Simulation summary

1. Zr2V2C3 (C2/m, no. 12), Cu_i center: r2SCAN E_bind (single Cu interstitial) -2.18 eV, volume change on inserting one Cu atom 12.2 Å^3, Δμ_tot of the cell upon incorporation of a single Cu atom 0.00 μB
2. MgCdO2 (R-3m), interstitial Cu: r2SCAN (remark: may include the filling of a band) E_bind (single Cu interstitial) -4.72 eV
3. Co3Pt5 (Cmmm, no. 65), Cu_i center: r2SCAN (remark: with one Co atom pushed out of its site, with the framework broken) E_bind (single Cu interstitial) -2.34 eV
4. Hf2NbC2 (C2/c, no. 15), Cu_i center: r2SCAN E_bind (single Cu interstitial) -1.80 eV, volume change on inserting one Cu atom 11.4 Å^3, Δμ_tot of the cell upon incorporation of a single Cu atom 0.00 μB
5. ordered Hf0.5Ti0.5N (R-3m, no. 166), Cu_i center: r2SCAN E_bind (single Cu interstitial) -6.35 eV, volume change on inserting one Cu atom 17.0 Å^3, Δμ_tot of the cell upon incorporation of a single Cu atom 0.00 μB
6. Th4Pd15Zn (P4/mmm, no. 123), Cu_i center: r2SCAN (remark: with the framework broken) E_bind (single Cu interstitial) -1.02 eV
7. Fe9Co7 (Pm-3m, no. 221), Cu_i center: r2SCAN (remark: with the framework broken) E_bind (single Cu interstitial) -6.17 eV
8. Zr6ON (R32, no. 155), Cu_i center: r2SCAN E_bind (single Cu interstitial) -1.49 eV, volume change on inserting one Cu atom 15.0 Å^3, Δμ_tot of the cell upon incorporation of a single Cu atom 0.00 μB
9. ordered InAs0.75P0.25 (P-43m, no. 215), Cu_i center: r²SCAN+rVV10 (remark: may include the filling of a band) E_bind (single Cu interstitial) -1.83 eV
10. Hg3BeSe4 (I-42m, no. 121), Cu_i center: r²SCAN+rVV10 (remark: may include the filling of a band) E_bind (single Cu interstitial) -1.27 eV
11. ordered ZnTe0.5Se0.5 (R3m, no. 160), Cu_i center: r²SCAN+rVV10 (remark: may include the filling of a band) E_bind (single Cu interstitial) -2.31 eV
12. Zr5N2 (C2/c, no. 15), Cu_i center: PBEsol E_bind (single Cu interstitial) -1.50 eV, volume change on inserting one Cu atom 14.5 Å^3, Δμ_tot of the cell upon incorporation of a single Cu atom 0.00 μB